First-principles data

ZnO (P63mc) with V on 6.25% of the Zn sites (2.6×10²¹ cm⁻³), periodic array of neutral dopants, at the undoped r2SCAN lattice, no spin-orbit coupling by TASK on r2SCAN geometries (remark: not checked against measurements; dopant states pin the Fermi level, so the carrier count is an estimate) → magnetic moment per dopant atom 2.27 μB, local spin moment m_V 2.10 μB, spin magnetic moment on the atoms coordinating V -0.12 μB
Pb-doped GaAs (F-43m, 6.9×10²⁰ cm⁻³, 3.12% of Ga sites substituted), periodic array of neutral dopants, at the undoped r2SCAN lattice, no spin-orbit coupling by TASK on r2SCAN geometries (remark: not checked against measurements) → magnetic moment per dopant atom 0.85 μB, local spin moment m_Pb 0.13 μB, spin magnetic moment on the atoms coordinating Pb 0.35 μB